First-principles data

Q: What does DFT (LDA) give for NaAg2AsO4(100) (I-42m) (film thickness 9.9 Å)?
A: The conduction band minimum below the vacuum level is 5.31 eV.

Q: What does DFT-PBEsol give for intermetallic LaYNiCu (Amm2, No. 38) (remark: without LO-TO splitting)?
A: The top zone-centre optical mode is 164 cm^-1.

Task: estimate the HISS+SOC result for Se on the Te site (site 1 of 3) in MgZn$_4$Te$_5$ (magnesium zinc telluride) (I-4m2, No. 119) (substituted fraction x = 1/25).
Answer: computed largest eigenvalue gap in the neighborhood of the Fermi level 2.388 eV and computed gap between the highest occupied and lowest unoccupied levels 2.388 eV

Task: estimate the DFT-PBEsol result for Hf$_6$In$_5$Sb (hafnium indium antimonide) (Cmmm, No. 65).
Answer: atomic volume 20.9 A^3/atom